Computed values

the gas-phase reaction BiH2(SiMe3) → BiH2 + SiMe3 by ωB97M(2)//PBE0-D3(BJ) (remark: not checked against measurements) → bond dissociation enthalpy at 298 K 234.3 kJ/mol
gas-phase reaction ZrCp(OH)3 → ZrCp(OH)2 + OH by ωB97M(2)//PBE0-D3(BJ) (remark: not checked against measurements) → bond dissociation enthalpy at 298 K 490.6 kJ/mol
gas-phase reaction SnH2(NH3) → SnH2 + NH3 by PBE0-D3(BJ) (remark: not checked against measurements) → bond dissociation enthalpy at 298 K 86.3 kJ/mol, reaction entropy at 298 K and 1 bar 124 J/(mol K)
gas-phase reaction SnH3(OtBu) → SnH2(OtBu) + H by r2SCAN-D4//PBE0-D3(BJ) → bond dissociation enthalpy at 298 K 294.0 kJ/mol
gas-phase reaction Zr(NMe2)3(SMe) → Zr(NMe2)3 + SMe by PBE0-D3(BJ) (remark: not checked against measurements) → bond dissociation enthalpy at 298 K 363.2 kJ/mol, reaction entropy at 298 K and 1 bar 158 J/(mol K)
gas-phase reaction Zr(MeCp)(OH)3 → Zr(MeCp)(OH)2 + OH by CCSD(T)//PBE0-D3(BJ) (remark: not checked against measurements) → bond dissociation enthalpy at 298 K 490.3 kJ/mol
gas-phase reaction TiCp(NH2)3 → TiCp(NH2)2 + NH2 by ωB97M-V//PBE0-D3(BJ) (remark: not checked against measurements; unsure, as CCSD(T) disagrees) → bond dissociation enthalpy at 298 K 296.2 kJ/mol, Gibbs energy of reaction at 298 K and 1 bar 242 kJ/mol, Gibbs energy of reaction at 500 K and 1 bar 206 kJ/mol, Gibbs energy of reaction at 700 K and 1 bar 170 kJ/mol
gas-phase reaction InCl2Br → InClBr + Cl by r2SCAN-D4//PBE0-D3(BJ) (remark: not checked against measurements) → bond dissociation enthalpy at 298 K 351.2 kJ/mol
gas-phase reaction SnMe3(OSiMe3) → SnMe3 + OSiMe3 by PBE0-D3(BJ) (remark: not checked against measurements) → bond dissociation enthalpy at 298 K 405.3 kJ/mol, reaction entropy at 298 K and 1 bar 178 J/(mol K)
gas-phase reaction SeH(OtBu) → SeH + OtBu by ωB97M(2)//PBE0-D3(BJ) (remark: not checked against measurements) → bond dissociation enthalpy at 298 K 225.2 kJ/mol
gas-phase reaction Hf(NMe2)3(OtBu) → Hf(NMe2)2(OtBu) + NMe2 by ωB97M(2)//PBE0-D3(BJ) (remark: not checked against measurements) → bond dissociation enthalpy at 298 K 394.8 kJ/mol
gas-phase reaction GeF4(CO) → GeF4 + CO by ωB97M(2)//PBE0-D3(BJ) (remark: not checked against measurements; a ligand is only loosely held) → bond dissociation enthalpy at 298 K 5.7 kJ/mol
the gas-phase reaction GeH2Br2 → GeHBr2 + H by ωB97M(2)//PBE0-D3(BJ) → bond dissociation enthalpy at 298 K 334.4 kJ/mol
gas-phase reaction AlBr3(NCMe) → AlBr3 + MeCN, NCMe: acetonitrile by r2SCAN-D4//PBE0-D3(BJ) (remark: this method missed its lab check) → bond dissociation enthalpy at 298 K 116.8 kJ/mol
gas-phase reaction SeH(SiMe3) → SeH + SiMe3 by PBE0-D3(BJ) → bond dissociation enthalpy at 298 K 338.3 kJ/mol, reaction entropy at 298 K and 1 bar 144 J/(mol K)
gas-phase reaction TiBr4 → TiBr3 + Br by ωB97M(2)//PBE0-D3(BJ) → bond dissociation enthalpy at 298 K 322.6 kJ/mol
the gas-phase reaction ZrCl3Br → ZrCl2Br + Cl by CCSD(T)//PBE0-D3(BJ) (remark: not checked against measurements) → bond dissociation enthalpy at 298 K 469.1 kJ/mol
the gas-phase reaction GeCl2(OH)2 → GeCl(OH)2 + Cl by ωB97M(2)//PBE0-D3(BJ) → bond dissociation enthalpy at 298 K 391.9 kJ/mol
gas-phase reaction Te(NEtMe)2 → Te(NEtMe) + NEtMe by CCSD(T)//PBE0-D3(BJ) (remark: not checked against measurements) → bond dissociation enthalpy at 298 K 180.7 kJ/mol
the gas-phase reaction Ga(iBu)3 → Ga(iBu)2 + iBu by r2SCAN-D4//PBE0-D3(BJ) (remark: not checked against measurements) → bond dissociation enthalpy at 298 K 276.9 kJ/mol
the gas-phase reaction Y(tBu)3 → Y(tBu)2 + tBu by ωB97M-V//PBE0-D3(BJ) (remark: not checked against measurements) → bond dissociation enthalpy at 298 K 247.7 kJ/mol, Gibbs energy of reaction at 298 K and 1 bar 188 kJ/mol, Gibbs energy of reaction at 500 K and 1 bar 146 kJ/mol, Gibbs energy of reaction at 700 K and 1 bar 104 kJ/mol
gas-phase reaction SF5 → SF4 + F by PBE0-D3(BJ) (remark: not checked against measurements) → bond dissociation enthalpy at 298 K 175.3 kJ/mol, reaction entropy at 298 K and 1 bar 145 J/(mol K)
the gas-phase reaction MgCp(OSiMe3) → MgCp + OSiMe3 by r2SCAN-D4//PBE0-D3(BJ) (remark: not checked against measurements) → bond dissociation enthalpy at 298 K 459.3 kJ/mol
gas-phase reaction TaCl4 → TaCl3 + Cl by r2SCAN-D4//PBE0-D3(BJ) (remark: a ground state's spin is unsure) → bond dissociation enthalpy at 298 K 433.8 kJ/mol